Simulation summary

hexagonal BaYZn2Ge2 (space group P63/mmc, no. 194)
functional: r2SCAN meta-GGA
bulk elastic modulus: 63 GPa

TaBO4 (space group I41/amd), start: r²SCAN
functional: GW (G0W0 from r2SCAN)
theoretical energy gap: 5.6 eV

rhombohedral Ag6Au7 (space group R-3m, no. 166), (10-17) surface
functional: r2SCAN meta-GGA
work function φ: 4.6 eV

Cu2AlBSe4 (space group I-4)
functional: DD-RSH-CAM with spin-orbit coupling
theoretical energy gap: 3.0 eV

tetragonal KAu3Cd4 (space group P4/mmm, no. 123)
functional: r2SCAN meta-GGA
atomic volume: 24 Å^3/atom

BiCoTeO6 (space group P-31c), gap: G0W0, wavelength: 365, period: 100, width: 30, height: 150
functional: r2SCAN with the gap of G0W0 from r2SCAN, with independent particles
index of refraction of the film at 365 nm: 2.64
extinction coefficient k of the film at 365 nm: 0.35

orthorhombic AgAsSe (space group Pnma, no. 62), (011) surface
functional: r2SCAN meta-GGA
surface energy γ: 0.3 J/m^2

cubic Ti2MoCu (space group Fm-3m, no. 225)
functional: r2SCAN, quasi-harmonic to first order
average linear CTE at 300 K (r2SCAN): 8.4 ppm/K
mean αL (r²SCAN, 300–1000 K): 9.0 ppm/K
thermodynamic Gruneisen parameter γth at T = 300 K from the r2SCAN meta-GGA: 1.56
r2SCAN thermal pressure coefficient at 300 K: 4.11 MPa/K